Simulation summary

Q: What does r²SCAN+rVV10 give for Tl4GeSe4 (C2/c)?
A: The m*_DOS (electrons) is 0.48 m₀, the N_c at 300 K is 8.3e+18 per cm³, the energy offset of the second conduction band from the first is 0.21 eV, the hole mass is 0.71 m₀, the valence-band density-of-states effective mass is 0.64 m₀ and the effective valence band density of states (300 K) is 1.3e+19 per cm³.

Q: What does DFT-r2SCAN give for LiAg2CuCl4 (Pmn21)?
A: The average QTAIM atomic volume of Li is 3.6 Å3, the average QTAIM atomic volume of Ag is 23.6 Å3, the average QTAIM atomic volume of Cu is 14.9 Å3 and the average QTAIM atomic volume of Cl is 29.3 Å3.

Q: What does r²SCAN+rVV10 give for C14H8Cd3N10S6 (P-1)?
A: The elastic stiffness constant C44 is 7.5 GPa, the elastic stiffness constant C55 is 9.3 GPa, the elastic stiffness constant C66 is 7.5 GPa, the elastic stiffness constant C14 is -2.2 GPa, the elastic stiffness constant C15 is 0.7 GPa and the elastic stiffness constant C16 is -1.8 GPa.

Task: estimate the DFT-r2SCAN result for Cu2Au3 (C2/m).
Answer: unscreened Drude ħω_p 8.08 eV, smallest principal Drude plasma energy ħω_p 7.64 eV, LSPR quality factor −ε′/ε″ (λ = 633 nm) 1.1, total solar absorptance of an opaque surface 23 %, visible light transmittance of a 10 nm film 41 % and width of the hyperbolic frequency range 0.00 eV

Task: estimate the DFT-r2SCAN result for Tl2Mn2CrS6 (C2/m).
Answer: plasma frequency ω_p 1.94 eV, rms electron group velocity at E_F 2.85 ×10⁵ m/s, ρ_0 × λ 41.6 ×10⁻¹⁶ Ω m², min. plasma freq. 1.25 eV, highest plasma frequency ω_p in any direction 2.81 eV and ρλ product along the best axis 22.7 ×10⁻¹⁶ Ω m²

Q: What does r²SCAN+U give for CrTaO5 (Pnma)?
A: The 3d-projected local density of states at the Fermi level per eV per chromium atom is 0.49, the 5d-projected local density of states at the Fermi level per eV per tantalum atom is 0.061 and the 2p-projected local density of states at the Fermi level per eV per oxygen atom is 0.10.

Task: estimate the DFT-r2SCAN result for ordered ZrAs0.5P0.5 (R3m).
Answer: unscreened Drude ħω_p 1.58 eV, smallest principal Drude plasma energy ħω_p 1.07 eV, lowest plasmon energy 18.69 eV, total solar absorptance of an opaque surface 47 %, visible light transmittance of a 10 nm film 24 % and width of the hyperbolic frequency range 0.00 eV

Task: estimate the DFT-r2SCAN result for Tl3Al2F9 (R-3c).
Answer: calculated SOC-corrected minimum direct gap 5.24 eV

Task: estimate the DFT-r2SCAN result for TiPtGa2 (Cmcm).
Answer: ε″ (interband, 3 eV) 18 and ε″ (interband, 5 eV) 9.2

Task: estimate the DFT-r2SCAN result for AgCu(BF4)2 (P-3m1) (remark: elastically unstable).
Answer: elastic stiffness constant C11 53.3 GPa, elastic stiffness constant C12 40.6 GPa, elastic stiffness constant C13 35.1 GPa, elastic stiffness constant C33 48.5 GPa, elastic stiffness constant C44 -3.9 GPa and elastic stiffness constant C14 -1.3 GPa

Q: What does DFT-r2SCAN give for ScPaTi2O8 (I-4)?
A: The Ti 3d electron count per atom (filled states) is 2.0, the DOS-weighted average of E − E_VBM over occupied Ti 3d states is -3.00 eV, the O 2p electron count per atom (filled states) is 4.8 and the DOS-weighted average of E − E_VBM over occupied O 2p states is -2.35 eV.

Q: What does DFT-r2SCAN give for tin-119 Mössbauer spectra of BaSn3 (P63/mmc)?
A: The chemical isomer shift of tin relative to SnO2 or CaSnO3 is 2.46 mm/s, the Sn Mössbauer ΔE_Q is -0.65 mm/s, the principal EFG component V_zz at the Sn site is 7.81 ×10²¹ V/m² and the Sn quadrupolar asymmetry parameter η_Q is 0.16.

Q: What does DFT-r2SCAN give for RhTi3Te6 (R-3)?
A: The unscreened Drude ħω_p is 2.36 eV, the smallest principal Drude plasma energy ħω_p is 2.22 eV, the lowest plasmon energy is 18.18 eV, the total solar absorptance of an opaque surface is 52 %, the visible light transmittance of a 10 nm film is 34 % and the width of the hyperbolic frequency range is 0.00 eV.

Task: estimate the DFT-r2SCAN result for KAgRu2O8 (C2/m).
Answer: net magnetic moment μ 0.17 μB/atom

Task: estimate the DFT-r2SCAN result for HfIr2Cu (P4/mmm).
Answer: real part ε_1 of the complex permittivity for 633 nm light 9.8 and ε_2 at 633 nm 31

Task: estimate the DFT-r2SCAN result for MgPdAu6 (P-6m2).
Answer: unscreened Drude ħω_p 6.50 eV, smallest principal Drude plasma energy ħω_p 6.24 eV, LSPR quality factor −ε′/ε″ (λ = 633 nm) 0.94, total solar absorptance of an opaque surface 27 %, visible light transmittance of a 10 nm film 35 % and width of the hyperbolic frequency range 0.00 eV

Q: What does DFT-r2SCAN give for Ir2FeGa (P4/mmm)?
A: The DOS at the Fermi level is 0.27 per eV per atom.

Q: What does DFT-r2SCAN give for Ti3Ni4Zn2 (P-3m1)?
A: The ε″ (interband, 0.5 eV) is 85, the ε″ (interband, 0.75 eV) is 60, the ε″ (interband, 1 eV) is 41, the ε″ (interband, 1.25 eV) is 32, the ε″ (interband, 1.5 eV) is 21 and the ε″ (interband, 2 eV) is 21.

Task: estimate the DFT-HSE06 result for C15H13N5O2 (Pc).
Answer: calculated min. direct gap 3.79 eV and calculated band-gap energy (incl. SOC) 3.51 eV

Q: What does DFT-r2SCAN give for SrCaPdCu (Amm2)?
A: The R at λ = 450 nm is 44 %, the R at λ = 550 nm is 55 %, the R at λ = 633 nm is 59 % and the R at λ = 650 nm is 59 %.

Task: estimate the r²SCAN shifted to the HSE06 gap result for Sc(OH)3 (R-3).
Answer: photon energy at which the direct absorption coefficient reaches 1 μm⁻¹ 7.27 eV, calculated absorption onset relative to the band gap 0.11 eV, photon energy at which the direct absorption coefficient reaches 10 μm⁻¹ 7.37 eV, 589 nm absorption coefficient due to k-conserving transitions 0.00 per μm and limiting efficiency of a 0.5-micrometre-thick solar cell based on the direct absorption spectrum 0.0 %

Task: estimate the DFT-HSE06 result for K2MgCrF6 (I4/mmm).
Answer: magnitude of the largest Cr magnetic moment within atomic spheres 3.14 μ_B

Task: estimate the DFT-r2SCAN result for LaIrAl (Pbcm).
Answer: plasma frequency ω_p 3.23 eV, rms electron group velocity at E_F 4.37 ×10⁵ m/s, ρ_0 × λ 22.4 ×10⁻¹⁶ Ω m², min. plasma freq. 1.70 eV, highest plasma frequency ω_p in any direction 3.97 eV and ρλ product along the best axis 15.1 ×10⁻¹⁶ Ω m²

Q: What does DFT-r2SCAN give for ordered PtSb0.5As0.5 (P3m1)?
A: The ε″ (interband, 3 eV) is 9.2 and the ε″ (interband, 5 eV) is 6.4.